## interstitial H atom close to the interface between SiO2 and Si(001) (model no. 2), 1.2 Å into the Si from interface 1, bonded to 2 Si at charge +1, bonded to 1 O at charge -1
HSE06 hybrid DFT results
remark: one site in one model; the H stays a proton, with its electrons on the stack's own atoms; this method missed its lab check; includes rebonding
vertical CTL (0 → -1) referenced to the Si VBM: 1.33 eV
Franck-Condon relaxation energy in charge state -1 after the vertical transition from 0: 0.50 eV
vertical CTL (-1 → 0) referenced to the Si VBM: 0.37 eV
Franck-Condon relaxation energy in charge state 0 after the vertical transition from -1: 0.46 eV
mass-weighted displacement ΔQ between charge states 0 and -1: 8.1 amu^½ Å